Hf<sub>3</sub>S<sub>2</sub>SeTe<sub>3</sub> (space group No. 146), -3% biaxial strain in the (0001) plane
functional: rVV10
volume per atom: 26.4 Å^3/atom